Task: estimate the LDA result for rutile-structured TiO2 with 1 strontium substituted for titanium and 1 missing oxygen atom per 12 formula units (lowest arrangement found, stress-free, space group P1, the ideal rutile cell's axes a ≤ b, single domain at 0 K and fixed strain) (remark: the same calculation in r2SCAN+rVV10 missed its lab check; the rutile cell is probably only metastable; the rutile cell is partly reconstructed; the rutile cell can't hold a distortion that may lower it; the cell is polar, so this may be a frozen ferroelectric's response; undoped rutile TiO2 comes out much too soft).
Answer: permittivity between fields of ±1 MV/cm (along b) 63.1, polarization induced by 1 MV/cm (along b, in the stiffer sense) 5.45 μC/cm², energy density stored at 1 MV/cm (along b, in the stiffer sense) 2.70 J/cm³, polarization induced by 1 MV/cm (along b, in the softer sense) 5.55 μC/cm² and energy density stored at 1 MV/cm (along b, in the softer sense) 2.78 J/cm³

Task: estimate the LAK with a full core hole on r2SCAN geometries result for an O atom (neighbours Ga at 1.88 Å (which has 4 O), Ga at 1.91 Å (4 O), Zn at 1.91 Å (3 O); 2.35 Å from the defect) at an O vacancy (charge +2; the missing O was bonded to 1 Ga and 3 Zn; nearest metals Ga at 2.1 Å, Zn at 2.2 Å, Zn at 2.3 Å, Zn at 2.4 Å and Zn at 3.7 Å) in non-crystalline Ga-Zn oxide of metal composition Ga:Zn = 1:1 (1 eV broadening, energy scale calibrated to ZnO's measured peak) (remark: not checked against measurements; a learned potential made the glass).
Answer: peak cross-section of the O K-edge absorption (1st of 5 peaks) 0.92 Mb, peak cross-section of the O K-edge absorption (2nd of 5 peaks) 0.79 Mb, peak cross-section of the O K-edge absorption (3rd of 5 peaks) 0.61 Mb, peak cross-section of the O K-edge absorption (4th of 5 peaks) 0.55 Mb and peak cross-section of the O K-edge absorption (5th of 5 peaks) 0.42 Mb

Q: What does PBEsol give for a 5-atom Ti nanocluster on β-Si3N4(10-10) whose surface holds 4.5 NH2 and 4.5 NH per nm² (lowest form found, unreacted with the surface) (remark: the same calculation in r2SCAN+rVV10 missed its lab check; may include a change of the surface itself; a much lower form may have been missed; rests on an intact structure that is metastable against reacting with the surface; a cluster reacted with the surface in this method; the flat form isn't level)?
A: The binding energy per atom against isolated adatoms (positive if bound) is 2.01 eV, the energy to detach one atom as an isolated adatom is 2.51 eV, the energy per atom relative to the bulk metal is 1.98 eV, the binding energy per atom against free atoms (positive if bound) is 3.84 eV and the energy to split into adsorbed clusters of 3 and 2 atoms is 2.46 eV.

Q: What does HISS give for an Al vacancy near the interface of pseudomorphic Al0.25Ga0.75N on GaN(0001) (1.6 Å into the Al0.25Ga0.75N from interface 1, the Ga face, (0001), of GaN against Al0.25Ga0.75N, at a site bonded to 4 N) (remark: one site in one model; the same calculation in HSE06 missed its lab check)?
A: The effective correlation energy U (charge -1) is 0.51 eV and the effective correlation energy U (charge -2) is 0.38 eV.

Q: What does HSE06 on r2SCAN geometries give for an O atom (neighbours Ga at 1.95 Å (which has 4 O), Ga at 1.99 Å (4 O), Zn at 2.11 Å (5 O), In at 2.33 Å (5 O); 1.64 Å from the defect) at an O vacancy (charge +2; the missing O was bonded to 2 In, 1 Ga and 1 Zn; nearest metals Ga at 1.6 Å, Zn at 1.9 Å, In at 2.5 Å, In at 2.7 Å and In at 3.3 Å) in amorphous In-Ga-Zn-O (In:Ga:Zn = 2:1:2) (remark: such values missed their lab check; a learned potential made the glass; includes a lasting rearrangement of the glass)?
A: The quadrupole coupling C_Q of ¹⁷O is -5.35 MHz and the field-gradient asymmetry η is 0.54.

Q: What does r2SCAN give for a Cd–Si defect pair (Cd_Ga–Si_Ga) in wurtzite GaN (charge 0, C1 symmetry, local vibrational mode: the 9th highest of 10 found about its light atoms, in a phonon gap) (remark: its lab check passed, but had no case like this; the defect has a further local mode, which wasn't calculated)?
A: The isotope shift of the harmonic wavenumber (³⁰Si in place of ²⁸Si at the defect's Si) is -6.0 cm-1.

Task: estimate the HSE06 result for Al on Si's site in ZrSiO4 (space group I41/amd) (charge +1, spin 1, about C2 symmetry, nucleus: O with 1 Si at 1.63 Å and 2 Zr at 2.13 to 2.32 Å, 2.79 Å from the atom with the most spin, mean of 2 alike) (remark: a lower, rearranged state exists).
Answer: net p spin on the atom (in its PAW sphere) 0.034 electrons

Q: What does PBE0-D3(BJ)//ωB97X-D3(BJ) give for the dissociation of gaseous ZrCl3(NiPr2) into ZrCl3 and NiPr2 (remark: not checked against measurements)?
A: The bond dissociation energy at 0 K is 3.88 eV.

Task: estimate the RPBE on r2SCAN geometries result for K migration by the vacancy mechanism in Re (space group P63/mmc) (on Re's site, paired with a vacancy of Re) (remark: the same calculation in r2SCAN missed its lab check on differences between solutes; may not be converged with the cell's size).
Answer: activation energy of diffusion with equilibrium vacancies 3.56 eV and activation energy of diffusion at a fixed vacancy concentration 0.43 eV

Q: What does harmonic transition-state theory on rev-vdW-DF2 give for the reaction SiHI2* → SiHI* + I* on Sc/Si-terminated ScSi(010) (axes c < a < b) (remark: this method missed its lab check on barriers; the saddle has no imaginary mode on a rigid slab; a reactant or product has no intact minimum; further bonds break past the saddle)?
A: The log10 of the forward rate constant in s⁻¹ (200 °C) is 12.2, the log10 of the forward rate constant in s⁻¹ (300 °C) is 12.2 and the log10 of the forward rate constant in s⁻¹ (400 °C) is 12.3.

Task: estimate the r2SCAN molecular dynamics result for the recoil ejection of F from the surface of initially bare Al(100), then modified (added F: 12.6 per nm²) (kick along the outward normal to the F atom, which has 2 F-Al bonds to the surface and is outermost, 1.27 nm² cell at 0 K) (remark: this method missed its lab check on differences between elements' cohesive energies; the fragment may still share charge with the slab where its flight was stopped; from the kinematics of one elastic head-on hit from behind, so not a sputtering threshold).
Answer: minimum He ion energy to give the threshold recoil 16.4 eV, minimum Ne ion energy to give the threshold recoil 9.41 eV, minimum Ar ion energy to give the threshold recoil 10.8 eV, minimum Kr ion energy to give the threshold recoil 15.6 eV, minimum Xe ion energy to give the threshold recoil 21.3 eV and minimum electron energy to give the threshold recoil 75.8 keV

Q: What does r2SCAN give for F_i diffusion in Nb4N3 (space group I4/mmm) (at rest F takes a site of N and pushes that atom out, at the highest saddle for diffusion in three dimensions, F next to 4 Nb and 3 N, host N displaced off the lattice sites)?
A: The Bader charge of F is -0.82 e and the Bader volume of F is 8.0 Å³.

Task: estimate the HSE06 ΔSCF on r2SCAN geometries result for an In atom (neighbours O at 2.07, 2.17, 2.27, 2.32 and 2.46 Å; H at 1.75 Å; nearest metal Ga at 2.98 Å; 1.75 Å from the defect) at interstitial H (charge -1; as H on metal; nearest metals In at 1.7 Å, Ga at 2.6 Å, In at 2.7 Å, Ga at 2.8 Å and Zn at 2.8 Å) in amorphous In-Ga-Zn-O (In:Ga:Zn = 1:4:1) (remark: not checked against measurements; a learned potential made the glass; usually not the lowest form at this charge; without the cell's charged background, about 0.2 eV higher per unit of positive charge).
Answer: core-level In 3d binding-energy shift (relative to its element's mean in the defect-free film) -0.49 eV

Task: estimate the BEEF-vdW on rev-vdW-DF2 geometries result for an ordered monolayer of the alkyne C10H18 (R-C≡CH → RCC* + ½ H2, R = octyl) on (111) face of bare nickel (remark: this kind of calculation missed its lab check).
Answer: packing density with the lowest energy per molecule (out of 3.85, 4.81 and 5.5) 4.81 molecules/nm²

Q: What does HSE06 give for interstitial O in loosely packed, low-density amorphous InGaZnO4 (4.75 g/cm³) (at a site where it rests at charge 0 as a peroxide ion, with O bonded to Zn at 1.92 Å, In at 2.20 Å, and O bonded to In at 2.14 Å, In at 2.31 Å) (remark: a learned potential made the glass; not checked against measurements, and a related check on crystals missed; a single hole may be bound too weakly; one site in one model; includes a lasting rearrangement of the glass)?
A: The effective correlation energy U is -1.07 eV.

Task: estimate the HSE06 result for an O vacancy near the SiO2/Si0.75Ge0.25(110) interface, Si0.75Ge0.25 coherently strained to Si (0.7 Å into the amorphous SiO2 from interface 1, at a site bonded to 2 Si) (remark: one site in one model; shallow levels aren't counted).
Answer: stable charge across the gap of Si0.75Ge0.25 0.00 e